compound; space group; system; theory; remark; result
K2CaC2O6; R-3m; +4.5% uniaxial strain along [1-100]; PBEsol+D3; -; "energy relative to the unstrained cell 7.647 meV/atom; uniaxial stress, positive in tension 4.141 GPa"
HfTiSi2; P21/m; -2.4% uniaxial strain along [100]; PET-OMAD-S (machine-learned potential); -; "energy relative to the unstrained cell 7.902 meV/atom; uniaxial stress, positive in tension -6.868 GPa"
LaZn5; P6/mmm; -2.4% biaxial strain in the (0001) plane; SevenNet-0 (machine-learned potential); -; "energy relative to the unstrained cell 6.548 meV/atom; mean in-plane stress, positive in tension -2.438 GPa"
anatase TiO2; I41/amd; +1.5% shear strain between [100] and [001]; PET-OMat-S (machine-learned potential); -; "energy relative to the unstrained cell 0.392 meV/atom; shear stress 0.653 GPa"
brannerite-type MnV2O6; C2/m; -3% biaxial strain in the (010) plane, other dimensions held; PET-OMat-S (machine-learned potential); -; "energy relative to the unstrained cell 12.42 meV/atom; mean in-plane stress, positive in tension -6.399 GPa"
In4P2AsSb; P-4m2, #115; (001) biaxial strain, ε = +1.5%; GFN1-xTB (tight binding); -; "energy relative to the unstrained cell 2.176 meV/atom; mean in-plane stress, positive in tension 0.800 GPa"
CdSnO3; C2/m; +2% biaxial strain in the (001) plane, other dimensions held; DFT-LDA; doubtful; energy relative to the unstrained cell 9.185 meV/atom
SnTi2O6; C2, #5; under biaxial strain of +1.5% in the (001) plane, other dimensions fixed; rigid-ion Morse (force field); doubtful: this method may have relaxed the cell to another structure than the given one; "energy relative to the unstrained cell 4.888 meV/atom; mean in-plane stress, positive in tension 2.465 GPa"
Al2CS; R3m, #160; uniaxially strained by -0.5% along [1-100]; PET-OMAD-S (machine-learned potential); -; "energy relative to the unstrained cell 0.217 meV/atom; uniaxial stress, positive in tension -0.913 GPa"
niobium monoarsenide; I4_1md, #109; (110) biaxial strain, ε = -2%; DFT-LDA; -; "energy relative to the unstrained cell 19.13 meV/atom; mean in-plane stress, positive in tension -9.438 GPa"
FeCoMnNi; Pmmm, #47; uniaxially strained by +1% along [100]; MEAM (force field); -; "energy relative to the unstrained cell 0.466 meV/atom; uniaxial stress, positive in tension 1.305 GPa"
wurtzite aluminium antimonide; -; under biaxial strain of +2.4% in the (0001) plane, other dimensions fixed; PBE+D4; -; "energy relative to the unstrained cell 13.37 meV/atom; mean in-plane stress, positive in tension 2.893 GPa"
InAl3AsBi3; Cm, #8; (001) biaxial strain, ε = +2.4%; MACE-MPA-0 (machine-learned potential); -; "energy relative to the unstrained cell 6.044 meV/atom; mean in-plane stress, positive in tension 1.256 GPa"
Cu2InAl3; Fmm2, #42; +1.5% [001]/[010] shear strain; PET-OMat-S (machine-learned potential); -; "energy relative to the unstrained cell 0.215 meV/atom; shear stress 0.311 GPa"
copper monoxide; P4_2/mmc, #131; uniaxially strained by +0.75% along [001]; PET-OMAD-S (machine-learned potential); -; "energy relative to the unstrained cell 0.370 meV/atom; uniaxial stress, positive in tension 1.486 GPa"
PbSrHf2O6; Pmm2, #25; +0.75% [010]/[100] shear strain; GGA-PBE; -; "energy relative to the unstrained cell 0.198 meV/atom; shear stress 0.582 GPa"